Within r2SCAN+rVV10, anatase TiO$_2$ co-doped with 3 P and 1 Li on Ti sites per 16 formula units (lowest arrangement found, stress-free, space group P1, the ideal anatase cell's axes a ≤ b) (remark: not checked against measurements) is found to have a length of lattice vector a of 3.747 Å, a b-axis lattice constant of 3.800 Å, a c of 9.908 Å, a volume per f.u. of 35.22 Å3 and a max(abs(α − 90°), abs(β − 90°), abs(γ − 90°)) of 2.9 degrees. perovskite CaTiO3 with 4 La for Ca and 4 Sc for Ti in 8 formula units (one quasi-random cell, stress-free, space group P1, pseudocubic axes a ≤ b ≤ c) was studied in PBEsol (remark: not checked against measurements), where its length of lattice vector a equals 3.919 Å, its b-axis lattice constant equals 3.929 Å, its c equals 3.930 Å and its volume per f.u. equals 60.51 Å3. layered hexagonal Zn$_{0.67}$Mg$_{0.33}$O (layers constrained to be planar) doped with 8.33% Na on the cation sublattice and charge-compensated by 4.17% vacancies on the O sublattice (stress-free, one quasi-random Zn28Mg16Na4O46 cell) was studied in PBEsol (remark: not checked against measurements), where its unit-cell dimension a equals 3.484 Å and its lattice parameter c equals 4.362 Å. Within r2SCAN, layered hexagonal (held flat) ZnO with Si on 2.08% of the cation sites and compensating vacancies on 2.08% of the cation sites (stress-free, one quasi-random Zn46SiO48 cell) (remark: not checked against measurements) is found to have a unit-cell dimension a of 3.416 Å and a lattice parameter c of 4.454 Å. HfO$_2$:Lu (Pca2₁, 6.25% cation-site substitution, 1.56% of O sites vacant for charge balance) ((111) film at +2% biaxial strain, one quasi-random Hf30Lu2O63 cell) was studied in r2SCAN (remark: not checked against measurements), where its unit-cell dimension a equals 5.299 Å, its b lattice parameter equals 5.083 Å and its lattice parameter c equals 5.117 Å. Within r2SCAN+rVV10, (Er, Ta) co-doped rutile TiO$_2$ with 1 Er and 1 Ta on Ti sites in 16 formula units (lowest arrangement found, stress-free, space group Cm, the ideal rutile cell's axes a ≤ b) (remark: not checked against measurements; the rutile cell can't hold a distortion that may lower it) is found to have a length of lattice vector a of 4.621 Å, a b-axis lattice constant of 4.621 Å, a c of 2.992 Å, a volume per f.u. of 31.94 Å3 and a max(abs(α − 90°), abs(β − 90°), abs(γ − 90°)) of 0.4 degrees. Within LDA, a superlattice of alternating (001) layers of rock-salt MgO and ZnO (1 and 1 cation planes in turn, stress-free, space group P4/mmm, pseudocubic axes a ≤ b) (remark: not checked against measurements) is found to have a length of lattice vector a of 4.194 Å, a b-axis lattice constant of 4.194 Å, a c of 4.186 Å and a volume per f.u. of 18.41 Å3. zinc blende ZnO co-doped with 8.33% Na and 8.33% Ga on the cation sites (stress-free, one quasi-random Zn40Na4Ga4O48 cell) was studied in r2SCAN+rVV10 (remark: not checked against measurements), where its unit-cell dimension a equals 4.565 Å. zinc-blende-type ZnO alloyed with Ga, with cation-site fractions of 12.5% Ga and 6.25% compensating vacancies (stress-free, one quasi-random Zn39Ga6O48 cell) was studied in r2SCAN, where its unit-cell dimension a equals 4.547 Å. polar orthorhombic (Pca21) Hf0.5Zr0.5O2 with Mg on 6.25% of the cation sites and W on 6.25% of the cation sites (stress-free, one quasi-random Hf14Zr14Mg2W2O64 cell) was studied in r2SCAN (remark: not checked against measurements), where its unit-cell dimension a equals 5.261 Å, its b lattice parameter equals 5.028 Å and its lattice parameter c equals 5.065 Å. Within LDA, layered hexagonal phase of AlN with silicon on 6.25% of the cation sites and a compensating cation-vacancy concentration of 2.08% of those sites, constrained to stay flat (clamped to the wurtzite phase's (0001) plane at +3% biaxial strain, one quasi-random Al44Si3N48 cell) (remark: not checked against measurements) is found to have a unit-cell dimension a of 3.172 Å and a lattice parameter c of 4.218 Å. perovskite SrZrO3 with 1 Y for Zr and 1 Nb for Zr in 8 formula units (lowest arrangement found, stress-free, space group P-1, pseudocubic axes a ≤ b ≤ c) was studied in PBEsol (remark: not checked against measurements), where its length of lattice vector a equals 4.087 Å, its b-axis lattice constant equals 4.098 Å, its c equals 4.101 Å, its volume per f.u. equals 68.67 Å3, its mean angle subtended at a shared anion by adjacent octahedral cations equals 154.5 degrees and its max(abs(α − 90°), abs(β − 90°), abs(γ − 90°)) equals 0.6 degrees. Within LDA, layered hexagonal phase of Al$_{0.75}$Sc$_{0.25}$N with hafnium on 6.25% of the cation sites and a compensating cation-vacancy concentration of 2.08% of those sites, constrained to stay flat (clamped to the wurtzite phase's (0001) plane at -2% biaxial strain, one quasi-random Al32Sc12Hf3N48 cell) (remark: not checked against measurements) is found to have a unit-cell dimension a of 3.193 Å and a lattice parameter c of 4.518 Å. Within PBEsol, planar-constrained hexagonal h-AlN with 8.33% of the cations replaced by Mg and 8.33% by Ti (clamped to the wurtzite phase's (0001) plane at +2% biaxial strain, one quasi-random Al40Mg4Ti4N48 cell) (remark: not checked against measurements) is found to have a unit-cell dimension a of 3.219 Å and a lattice parameter c of 4.311 Å. a (001)-oriented anatase TiO$_2$/HfO$_2$ superlattice (5 and 1 cation planes in turn, stress-free, space group C2, the ideal anatase cell's axes a ≤ b) was studied in PBEsol (remark: not checked against measurements; its symmetry isn't settled), where its length of lattice vector a equals 3.810 Å, its b-axis lattice constant equals 3.810 Å, its c equals 9.714 Å, its volume per f.u. equals 35.26 Å3 and its max(abs(α − 90°), abs(β − 90°), abs(γ − 90°)) equals 0.1 degrees. layered hexagonal (held flat) AlN with Y on 33.3% of the cation sites (clamped to the wurtzite phase's (0001) plane at +2% biaxial strain, one quasi-random Al32Y16N48 cell) was studied in LDA (remark: not checked against measurements), where its unit-cell dimension a equals 3.391 Å and its lattice parameter c equals 4.638 Å. layered hexagonal phase of Zn$_{0.67}$Mg$_{0.33}$O with scandium on 12.5% of the cation sites and a compensating cation-vacancy concentration of 6.25% of those sites, constrained to stay flat (stress-free, one quasi-random Zn23Mg16Sc6O48 cell) was studied in PBEsol (remark: not checked against measurements), where its unit-cell dimension a equals 3.492 Å and its lattice parameter c equals 4.348 Å. Experimentally, CdS (F-43m) has a = 5.82 Å (zincblende, 300 K). CdS [F-43m] was studied in RPBE, where its length of lattice vector a equals 6.008 Å. layered hexagonal (held flat) AlN with Be on 16.7% of the cation sites and Si on 16.7% of the cation sites (stress-free, one quasi-random Al32Be8Si8N48 cell) was studied in LDA (remark: not checked against measurements), where its unit-cell dimension a equals 3.192 Å and its lattice parameter c equals 4.111 Å. rutile TiO2 with 2 Al for Ti and 1 O vacancy in 8 formula units (lowest arrangement found, (110) film strained 50% of the way to the lattice of IrO2, space group Cm, the ideal rutile cell's axes a ≤ b) was studied in LDA (remark: not checked against measurements; the film keeps a shear from its dopants' order), where its length of lattice vector a equals 4.459 Å, its b-axis lattice constant equals 4.459 Å and its c equals 3.034 Å. perovskite SrZrO3 with 1 Zr vacancy and 2 O vacancies in 8 formula units (lowest arrangement found, stress-free, space group P1, pseudocubic axes a ≤ b ≤ c) was studied in PBEsol (remark: not checked against measurements; the perovskite cell is partly reconstructed), where its length of lattice vector a equals 4.001 Å, its b-axis lattice constant equals 4.172 Å, its c equals 4.229 Å, its volume per f.u. equals 70.58 Å3, its mean angle subtended at a shared anion by adjacent octahedral cations equals 153.0 degrees and its max(abs(α − 90°), abs(β − 90°), abs(γ − 90°)) equals 0.7 degrees. cubic rocksalt (B1) Zn$_{0.67}$Mg$_{0.33}$O doped with cerium on 4.17% of the cation sites, charge-balanced by vacancies on 4.17% of the cation sites (stress-free, one quasi-random Zn28Mg16Ce2O48 cell) was studied in PBEsol (remark: not checked against measurements), where its unit-cell dimension a equals 4.288 Å. Within r2SCAN, (Mg, Mo)-codoped AlN in the rocksalt structure (37.5% and 12.5% of cation sites, respectively) (stress-free, one quasi-random Al24Mg18Mo6N48 cell) (remark: not checked against measurements) is found to have a unit-cell dimension a of 4.202 Å. perovskite CaTiO$_3$:Bi,Sc (4 Bi_Ca + 4 Sc_Ti per 8 f.u.) (one quasi-random cell, stress-free, space group Cc, pseudocubic axes a ≤ b ≤ c) was studied in LDA (remark: not checked against measurements), where its length of lattice vector a equals 3.894 Å, its b-axis lattice constant equals 3.894 Å, its c equals 3.918 Å and its volume per f.u. equals 59.41 Å3.